Q: What does HSE give for CdGaBiSe (R3m)?
A: The energy of formation is -0.39 eV per atom.